Computed values

Q: What does DFT-r2SCAN give for the (10-11) surface of AlB2-type TiB2 in P6/mmm?
A: The work function is 4.52 eV.
As measured, TiB2 (P6/mmm) has a work function of 4.1 eV (298 K).